| compound | case | theory | remark | log10[k(250 °C)/s⁻¹] for the adsorbed precursor state reacting |
|---|---|---|---|---|
| clean Cu(111) | reaction [C7H8N]* + Ru(EtCp)2 → EtCp* + [C7H8N]Ru(EtCp) (Ru(EtCp)2 = bis(ethylcyclopentadienyl)ruthenium) at a full inhibitor layer of p-toluidine (bound by toluidine → C7H8N* + ½ H2; 4.0 per nm²), in-plane cell area 1.48 nm², pressure of the gas 10 Pa | transition-state theory on optB88-vdW//r²SCAN+rVV10 | not checked against measurements; a higher saddle may lie on the way; a surface atom is drawn up, over an unknown barrier; an inhibitor lifts off the surface, over an unknown barrier; from a constrained structure, not a true saddle; the products lie above the transition state; with estimated vibrations | -22.0 |